First-principles data

Calculations on the reaction CH3F* → CH3* + F* on Mo(110) with RPBE//rev-vdW-DF2 (remark: not checked against measurements) yield a reaction energy at infinite separation of the adsorbed species of -1.89 eV. Calculations on the reaction [C2H5O]* + MoCl5 → Cl* + [C2H5O]MoCl4 at a full inhibitor layer of ethanol (bound by EtOH + OH* → C2H5O* + H2O; 5.6 per nm²), less one molecule per cell, on Cu2O(100) with 5.6 bridging OH per nm² (a model of copper's native oxide) (1.43 nm² cell) with rev-vdW-DF2//r²SCAN+rVV10 (remark: not checked against measurements; in the adsorbed product the ligand only bridges to the surface; other bonds change too) yield a reaction energy from the separated reactants to the adsorbed products of -1.35 eV.